Compound; Space group; Method; Result
BiTaO4; C2/c; r2SCAN; mean separation ⟨d⟩ between tantalum and its 4 closest neighbors 1.931 Å
orthorhombic NbTaAg₂Cs₄Se₈; F222, orthorhombic; PBEsol; mean separation ⟨d⟩ between tantalum and its 4 closest neighbors 2.413 Å
Ti2Ta3VC4; C2; r2SCAN; "mean separation ⟨d⟩ between tantalum and its 4 closest neighbors 2.154 Å; mean separation ⟨d⟩ between vanadium and its 4 closest neighbors 2.066 Å"